Computed values

Within rev-vdW-DF2, SiH₃I adspecies on the Si-terminated (011) surface of PtSi (cell axes b < a < c) is found to have an adsorption zero-point energy difference, adsorbed minus free state of 0.01 eV, a Bader net charge Q_ads of 0.13 e, a ΔWF on adsorption, 1.58 nm² per adsorbate of -0.49 eV and a largest harmonic frequency of the adsorbed species of 2212 cm⁻¹.